First-principles data

When the reaction Hf(MeCp)2Me(OMe) → Hf(MeCp)2(OMe)* + Me* (Hf(MeCp)2Me(OMe) = methoxo(methyl)bis(methylcyclopentadienyl)hafnium) at a full inhibitor layer of (dimethylamino)trimethylsilane (bound by SiMe3(NMe2) → SiC5H14N* + ½ H2; 2.0 per nm²) on bare (110) face of tungsten (1.48 nm² cell) is calculated with r²SCAN+rVV10 (remark: not checked against measurements; an unconfirmed saddle; the inhibitors move aside, over an unknown barrier), the transition-state energy (relative to the separated reactants) is 1.33 eV, the activation barrier (from the adsorbed state) is 1.93 eV and the shift of the transition-state energy by the inhibitor (inhibited less uninhibited surface, each at its best site) is 4.41 eV.